Within TASK, a near-interface O vacancy with added NH, for a-SiO2 on a-InGaZnO4 (0.8 Å into the amorphous InGaZnO4 from interface 1) (remark: one site in one model; includes a wider rearrangement of the stack; the same calculation in HSE06 missed its lab check) is found to have a transition level above valence band of amorphous InGaZnO4 (+2/0) of 0.28 eV.
Within r²SCAN, V_O defect in the interface region of a-Al2O3 on a-InGaZnO4 (1.5 Å into the amorphous InGaZnO4 from interface 1) (remark: one site in one model; one charge is only metastable; the glass itself may hold the carrier; a nearby site is lower; a lower state of another sort isn't counted; the carrier is trapped on other atoms nearby; a lower structure may be missing; the same calculation in HSE06 missed its lab check) is found to have a transition level above valence band of amorphous InGaZnO4 (+2/+1) of 1.81 eV and a transition level above valence band of amorphous InGaZnO4 (+2/0) of 1.73 eV.